First-principles data

compound, theory, remark, E_m of the Au self-interstitial along [221̄] [eV]
intergranular self-diffusion in fcc gold along the (114)[11̄0] symmetric tilt boundary (Σ = 9), RPBE, the same calculation in r2SCAN missed its lab check; may depend on the cell's width, 0.32